DFT results

| crystal | space group | system | theory | remark | result |
|---|---|---|---|---|---|
| lone Fe ad-atom on Ag(100) | - | - | transition-state theory on PBEsol with r²SCAN+rVV10's prefactor | the same calculation in r2SCAN+rVV10 missed its lab check on barriers | surface-diffusion hop rate per path, lowest-barrier direction, 25 °C 0.18 s⁻¹; surface-diffusion hop rate per path, lowest-barrier direction, 100 °C 88 s⁻¹; surface-diffusion hop rate per path, lowest-barrier direction, 250 °C 100000 s⁻¹; surface-diffusion hop rate per path, lowest-barrier direction, 400 °C 5e+06 s⁻¹ |
| interstitial H near the interfaces of the Si(110)/SiO₂/HfO₂ stack | - | d = 0.6 Å into Si from interface 1, upper SiO₂/Si(110) face, 1-fold Si coordination for q = +1, 1-fold for q = -1 | HISS | one site in one model; shallow levels aren't counted; its depth differs with its charge | energetically favored charge state with EF at the VBM of silicon 1 e; equilibrium charge state at EF = EC in Si -1 e |
| Si3Ge (P-4m2) with Zn on 6.25% of the Ge sites (7.5×10²⁰ cm⁻³) | - | ordered alloy, periodic array of neutral dopants, at the undoped r2SCAN lattice | DFT-r2SCAN | not checked against measurements | Δ(EV − EF) due to SOC for the undoped host with rigid bands at the same hole concentration p 0.037 eV |
| indium monophosphide (InP) | - | complex formed by a substitutional N impurity at the P site and a P-on-In antisite defect, charge +1, spin 1/2, about C3v symmetry, nucleus: P with 4 In at 2.55 to 2.56 Å, 3.71 Å from the atom with the most spin, mean of 3 alike | DFT-HSE06 | this charge is never the stable one; the isotropic part lacks core polarization | isotropic ³¹P hyperfine coupling constant 9.97 MHz; anisotropic part of the ³¹P hyperfine tensor, (A∥ − a_iso)/2 9.15 MHz |
| α-cristobalite SiO2(101) with 4.9 single silanols per nm² | - | band of the Si-O stretch of OH bonded to Hf and Si (one mode per cell) at the reacting site after the step O-Hf(OMe)3* + H2S → O-Hf(OMe)2(SH)* + MeOH (earlier: Hf(OMe)4 monomer binds at O-H and loses OMe as MeOH), 1.6 nm² cell | DFT-PBEsol | not checked against measurements; the product may have lower forms; less sure, as it couples to atoms that were held; rough, from few k-points | IR band intensity per simulation cell (sum over both field directions parallel to the surface) 480 km/mol |
| NbC | Fm-3m | Ge migration by the vacancy mechanism, on C's site, paired with a vacancy of C, rich limits set by the pure elements or spontaneous vacancies, ignoring other compounds | optB86b-vdW on r²SCAN geometries | the same calculation in r2SCAN missed its lab check; diffusion in real samples may be far faster | Q with thermal equilibrium vacancies (Nb-rich limit) 3.26 eV; Q with thermal equilibrium vacancies (C-rich limit) 3.39 eV |
| tetragonal perovskite lead(II) titanate | - | interstitial Ag atom | DD-RSH-CAM | a lower state may be missing; less sure for a partly filled d or f shell; this method missed its lab check | transition level ε(3+/1+) measured from the VBM 0.64 eV; transition level ε(3+/1+) measured down from the CBM 3.22 eV |
| Mo(110) with no preadsorbed species | - | band of the Mo-C stretch of C bonded to three Mo, O and W (mixed with the skeletal bend at C bonded to O and W; skeletal bend at W bonded to five C and four Mo; the higher in wavenumber of 2 such; one mode per cell) at the reacting site after the step W(CO)6 → W(CO)5* + CO*, simulation cell of 1.1 nm² | r²SCAN+rVV10 | such values missed their lab check in r2SCAN+rVV10; the product may have lower forms | harmonic vibrational wavenumber ν̃ 459 cm^-1 |
| bare (0001)-oriented titanium surface | - | ordered monolayer of the phosphonic acid C10H6F17O3P (R-PO(OH)2 → RPO3H* + ½ H2, R = 1H,1H,2H,2H-perfluorodecyl) | rev-vdW-DF2 | this kind of calculation missed its lab check; r2SCAN+rVV10's magnetism here may be an artefact; at one density or more, a packing with broken molecules is lower, so the layer may not last; at one density or more, without spin, though the layer may be magnetic; at one density or more, a packing that reacted further is lower, so the layer may not last | packing density with the lowest energy per molecule among 2.25, 2.69 and 3.37 2.25 molecules/nm² |
| gallium monophosphide (GaP) | - | substitutional Ru impurity at the Ga site, charge +1, atom: P with 1 Ru at 2.27 Å and 3 Ga at 2.41 Å, 2.3 Å from the defect | r²SCAN ΔSCF | such values missed their lab check, which had only other elements; one k-point can split like atoms by about 0.3 eV | P 2p core-level shift relative to the perfect crystal 0.53 eV; initial-state P 2p binding-energy shift with respect to the pristine crystal 0.68 eV; final-state contribution to the P 2p core-level shift relative to the perfect crystal -0.15 eV |
| As on Ga's site near the interface of Al2O3 on cation-terminated In0.5Ga0.5As(001) | - | 3.1 Å into the In0.5Ga0.5As from interface 1, the upper cation-terminated (001) face of In0.5Ga0.5As against Al2O3, at a site bonded to 4 As | HISS | one site in one model; the same calculation in HSE06 missed its lab check | Et − Ev (+2/+1), In₀.₅Ga₀.₅As 0.39 eV |
| Ge(111) with one Cl on each top Ge atom | - | cell area 1.25 nm² | HSE06//r²SCAN+rVV10 | - | highest occupied energy level in the top half of the slab with respect to vacuum -6.38 eV; lowest empty level of the top half of the slab, measured from vacuum -5.29 eV |
| vitreous ZnSnO₃ | - | reaction Zn-O + HCl → Zn-Cl + H-O of one molecule with one Zn-O bond, avg. over 2 typical bond sites | PBE0-D3(BJ) on r²SCAN+rVV10 geometries | the same calculation in r2SCAN+rVV10 missed its lab check on reaction energies; a learned potential made the glass; the search is unsure in glasses with a metal; many such bonds gave no path; at some sites the attacked bond doesn't fully break; at some sites the energy may include a settling of the glass | reaction energy relative to the gas-phase molecule and the pristine glass (negative = exothermic) 0.37 eV |
| indium gallium oxide (amorphous, 2 In per 1 Ga) | - | O atom (neighbours Ga at 1.95 Å (which has 5 O), In at 2.11 Å (5 O), Ga at 2.17 Å (4 O), In at 2.26 Å (6 O); 2.43 Å from the defect) at an O vacancy with one H 2.8 Å away (charge -1; as H on metal; the missing O was bonded to 2 In and 2 Ga; the metals nearest to the vacant site are In at 1.8 Å, Ga at 1.9 Å, In at 2.2 Å, Ga at 2.5 Å and Ga at 3.6 Å) | LAK on r²SCAN geometries | such values missed their lab check; a learned potential made the glass; metals trap two of the electrons, and in HSE06 such forms are almost never as stable as charge +1; includes a lasting rearrangement of the glass | ¹⁷O NMR quadrupolar coupling parameter C_Q 2.36 MHz; asymmetry ηQ of the quadrupole coupling tensor 0.77 |
| amorphous In-Ga oxide (In:Ga = 1:1) | - | In atom (bonded to 6 O and 1 H; to 6 O without the defect; 2.02 Å from the defect) at an O vacancy with one H 3.2 Å away (charge -1; as H on metal; the missing O was bonded to 1 In and 2 Ga; the metals nearest to the vacant site are In at 1.7 Å, Ga at 1.7 Å, Ga at 2.2 Å, Ga at 2.6 Å and Ga at 3.5 Å) | DFT-r2SCAN | such values missed their lab check, which had only other elements; a learned potential made the glass; metals trap two of the electrons, and in HSE06 such forms are almost never as stable as charge +1; includes a lasting rearrangement of the glass | quadrupole coupling constant C_Q of ¹¹⁵In -92 MHz; asymmetry ηQ of the quadrupole coupling tensor 0.81 |
| H-terminated Si(110) (one H per surface Si atom) | - | etch step (*Si)(*SiH)2Si• + CH3Cl(g) → (*Si)(*SiH)2SiCl + CH3(g) (the dangling bond taking Cl from CH3Cl), in-plane cell area of 1.25 nm² | HSE06-D3(BJ)//r²SCAN+rVV10 | not checked against measurements | reactant adsorption energy (negative if bound) -0.24 eV; relative energy of the separated products (separated reactants = 0) -0.46 eV; E(adsorbed products) − E(separated reactants) -0.58 eV; E_des of the gaseous product 0.12 eV |